First-principles data

## B20 PdAl
r²SCAN results
lattice constant a: 4.864 Å
density: 7.698 g/cm³
⟨d$_{NN}$⟩: 2.555 Å
minimum first-shell distance around Pd: 2.555 Å
first-shell Pd bond distance (max.): 2.995 Å
expt.: a = 4.867 Å (FeSi type (B20), high-temperature phase); PdAl (rhombohedral, R-3): density = 7.75 g/cm³ (298 K, X-ray density, X-ray diffraction)

## Cd1 Cu2 Ge1 S1 Te3 (space group Cm)
LDA results
volume per atom: 25.0 Å^3/atom

## SrMg2Pb2 (space group I4/mmm)
PBEsol results
bulk modulus B$_{0}$: 33 GPa

## InAlPAs (space group R3m)
RPA@r²SCAN results
formation energy: -0.51 eV/atom

## Ag1 K2 O4 Sb1 (space group I$\bar{4}$)
r²SCAN+SOC results
volume per atom: 18.2 Å^3/atom

## Cd1 In1 La1 Y1 (space group F$\bar{4}$3m)
LDA results
formation energy: -0.46 eV/atom

## F6 Mn1 W1 (space group R$\bar{3}$)
PBEsol results
remark: without LO-TO splitting
highest-frequency Γ mode without LO–TO splitting: 624 cm^-1

## ZnBeSe2 (space group I-42d), +4.5% shear strain between [110] and [001]
r²SCAN+D3(BJ) results
remark: without LO-TO splitting
highest-frequency Γ mode without LO–TO splitting: 531 cm^-1

## CdTiTeO6 (space group P312)
HSE06 results
calculated bandgap energy: 3.88 eV

## C2 Hf3 N2 Ti1 (space group P4/mmm)
PBEsol results
volume per atom: 11.3 Å^3/atom

## MgCuP (space group F-43m)
PBEsol+D3(BJ) results
lowest zone-centre optic mode frequency (negative when imaginary): 156.8 cm^-1

## Ca1 Cl2 N2 (space group C2/m), (001) in-plane biaxial strain of +2.4%
HSE06+D3 results
volume per atom: 27.2 Å^3/atom

## Ag3 Zn1 (space group Pmmm), constrained to the MgAg$_{3}$ lattice
r²SCAN results
⟨d$_{NN}$⟩: 2.856 Å
⟨d⟩ from the Zn site to its 12 NNs: 2.909 Å

## Au1 Ca1 F5 (space group P$\bar{1}$), under biaxial strain of +1% in the (001) plane, other dimensions fixed
r²SCAN results
low-frequency dielectric constant: 5.6

## Hf2 Sb3 Sn1 (space group P$\bar{4}$m2)
N12 results
volume per atom: 22.5 Å^3/atom

## Al1 Ga1 In2 P4 (space group I$\bar{4}$2m)
PBEsol results
formation energy: -0.33 eV/atom